At the optB88-vdW//rev-vdW-DF2 level, HCOOH* → CHOH* + O* on Ir(211) at an hfac precoverage of 1.6 nm⁻² (1.82 nm² cell, hfac: hexafluoroacetylacetonate) (remark: the same calculation in rev-vdW-DF2 missed its lab check on clean surfaces' barriers; any barrier to entering the layer is left out) shows a transition-state energy referenced to the vapour-phase reactant of -0.50 eV.
At the rev-vdW-DF2 level, the reaction Ru(CH2CHCHCH2)(PhEt)* → Ru(CH2CHCHCH)(PhEt)* + H* on Ru(10-11) (PhEt: ethylbenzene) (remark: this method missed its lab check) shows a transition-state energy referenced to the vapour-phase reactant of -4.70 eV.
At the r2SCAN+rVV10//rev-vdW-DF2 level, HCOOH(ad) → HCOO(ad) + H(ad) on Cp/Rh(111) (Cp precoverage 1.3 × 10¹⁴ cm⁻²) (supercell area of 1.57 nm²) (remark: the same calculation in rev-vdW-DF2 missed its lab check on clean surfaces' barriers; any barrier to entering the layer is left out; the slab's lower magnetic state isn't used) shows a transition-state energy referenced to the vapour-phase reactant of -0.63 eV.
At the optB88-vdW//rev-vdW-DF2 level, (CH3)3CNH2(ad) → CH3C(CH2)(CH3)NH2(ad) + H(ad) on Cp/Mo(110) (Cp precoverage 2.3 × 10¹⁴ cm⁻²) (supercell area of 1.75 nm²) (remark: the same calculation in rev-vdW-DF2 missed its lab check on clean surfaces' barriers; any barrier to entering the layer is left out) shows a transition-state energy referenced to the vapour-phase reactant of -0.34 eV.
According to rev-vdW-DF2, Si2H6* → 2 SiH3* at Si-terminated C54-TiSi2(111) covered beforehand by 10.3 CH3 per square nanometre (supercell area of 1.36 nm²) (remark: this method missed its lab check on clean surfaces' barriers; the layer has a lower arrangement that the search missed; the barrier may be too high, as the path starts above the reactants' lowest state; the surface itself rearranges; the program warned about an electronic state; counts from the reactant's rearranged layer; the top may be too high, as its layer is in a higher form than the reactant's; may include a further rebuilding of the surface; the barrier may be too low, as DFT didn't follow the whole path) has a transition-state energy referenced to the vapour-phase reactant of 3.19 eV.